DFT results

crystal; case; functional; remark; result
dissociation of adsorbed SiH2OCH3 into adsorbed CH3O and SiH2 on the Si-terminated NbSi2(10-12) surface; -; optB88-vdW//rev-vdW-DF2; "not checked against measurements; the surface itself rearranges"; ΔE of reaction with adsorbates at infinite separation -0.19 eV
the reaction SiI2OCH(CH2N(CH3)2)(CH3)* → SiIOCH(CH2N(CH3)2)(CH3)* + I* on Ni/Si-terminated NiSi(111); -; r2SCAN+rVV10//rev-vdW-DF2; not checked against measurements; ΔE of reaction with adsorbates at infinite separation -0.46 eV
reaction Mo(CH2CHCH2)(Cp)* → Mo(Cp)* + CH2CHCH2* on Mo(111); -; RPBE//rev-vdW-DF2; this method puts whole depositions too far uphill; ΔE of reaction with adsorbates at infinite separation -0.94 eV
decomposition of chemisorbed or physisorbed CH3C(CH)CH3 to surface-bound CH3C(C)CH3 and H on Al/Co-terminated CoAl(110); -; r2SCAN+rVV10//rev-vdW-DF2; "not checked against measurements; the slab's lower magnetic state isn't used"; ΔE of reaction with adsorbates at infinite separation -0.76 eV
the reaction IrCp(CO)2* + O* → IrCp(CO)* + CO2* on Ir(211); -; r2SCAN+rVV10//rev-vdW-DF2; "this method puts whole depositions too far uphill; a pose with a barely broken bond is lower"; ΔE of reaction with adsorbates at infinite separation 0.54 eV
amorphous SiO2 with 4.1 OH per 100 Å² of surface; "reaction [C4H12NSi]* + Mo(PhEt)2 → [C4H12NSi]Mo(PhEt)* + PhEt (Mo(PhEt)2 = bis(ethylbenzene)molybdenum) at a full inhibitor layer of bis(dimethylamino)dimethylsilane (bound by SiMe2(NMe2)2 + H* → SiC4H12N* + C2H7N; 2.1 per nm²), less one molecule per cell,, slab cell with a surface area of 1.45 nm²"; rev-vdW-DF2//r2SCAN+rVV10; "not checked against measurements; one patch of a glass that a learned potential made; the reference layer relaxed to a lower form; the slab has a lower form"; "ΔE_rxn (separated reactants → adsorbed products) 1.28 eV; reaction energy including product desorption, relative to the separated reactants 1.66 eV"
a-Si3N4 surface bearing 4.3 NH2 groups and 4.3 NH groups per nm²; "reaction [C4H10O3Si]H* + HfCl4 → [C4H10O3Si]HfCl3* + HCl at a full inhibitor layer of butyltrihydroxysilane (bound by Si(nBu)(OH)3 + NH2* → SiC4H11O3* + NH3; 3.4 per nm²), less one molecule per cell,, slab cell with a surface area of 1.16 nm²"; ωB97M-V//r2SCAN+rVV10; "not checked against measurements; its edge-sharing tetrahedra may be unusually reactive; one patch of a glass that a learned potential made; the reference layer relaxed to a lower form; the slab has a lower form"; "ΔE_rxn (separated reactants → adsorbed products) -0.92 eV; reaction energy including product desorption, relative to the separated reactants -0.62 eV"
clean Ru(0001) surface; reaction AlEt3 → AlEt2* + Et* (AlEt3 = triethylaluminium), slab cell with a surface area of 1.01 nm²; optB88-vdW//r2SCAN+rVV10; "not checked against measurements; other bonds change too"; reaction energy from the separated reactants to the adsorbed products, with the surface annealed -2.54 eV
loss of one Cl atom from adsorbed SiCl3F to the surface, forming SiCl2F* and Cl*, on Si-terminated NiSi2(111); -; RPBE//rev-vdW-DF2; not checked against measurements; ΔE of reaction with adsorbates at infinite separation -0.76 eV
Si(110), with one H on each top Si atom; reaction Si-H* + AsH3 → Si-AsH2* + H2, 1.25 nm² cell; ωB97M-V//r2SCAN+rVV10 with a CCSD(T) cluster correction; not checked against measurements; "ΔE_rxn (separated reactants → adsorbed products) -0.41 eV; reaction energy including product desorption, relative to the separated reactants -0.35 eV; desorption energy E_des of the gas-phase product 0.05 eV"
bare Cu(111); reaction thiophene → C4H4S* (with its ring open), 0.88 nm² cell; RPBE//r2SCAN+rVV10; not checked against measurements; ΔE_rxn (separated reactants → adsorbed products) 1.16 eV
the reaction WHCp2* → WCp2* + H* on W(110); -; r2SCAN+rVV10//rev-vdW-DF2; this method puts whole depositions too far uphill; ΔE of reaction with adsorbates at infinite separation -0.31 eV
the reaction CF3C(O)2CC(CF3)O* → CC(CF3)O* + CF3C(O)O* on Rh(211); -; rev-vdW-DF2; not checked against measurements; ΔE of reaction with adsorbates at infinite separation -1.81 eV
amorphous Ta2O5 with 4.7 OH per 100 Å² of surface; "reaction MoCl5 → MoCl4* + Cl* at a full inhibitor layer of ethanol (bound by EtOH + OH* → C2H5O* + H2O; 4.7 per nm²), less one molecule per cell,, slab cell with a surface area of 1.27 nm²"; HSE06-D3(BJ)//r2SCAN+rVV10; "not checked against measurements; one patch of a glass that a learned potential made; other bonds change too; the slab has a lower form"; ΔE_rxn (separated reactants → adsorbed products) -0.36 eV
reaction Ru(tmm)(CO)2* → Ru(tmm)(CO)* + CO* on Ru/Si-terminated CsCl-type RuSi(110); tmm: trimethylenemethane; RPBE//rev-vdW-DF2; this method puts whole depositions too far uphill; ΔE of reaction with adsorbates at infinite separation -0.39 eV
reaction Mo(CH3C(CH2)(CH3)N)((CH3)3CN)(N(CH3)2)2* → Mo((CH3)3CN)(N(CH3)2)2* + CH3C(CH2)(CH3)N* on Si-terminated tetragonal MoSi2(112); -; rev-vdW-DF2; "this method puts whole depositions too far uphill; the surface itself rearranges"; ΔE of reaction with adsorbates at infinite separation -1.78 eV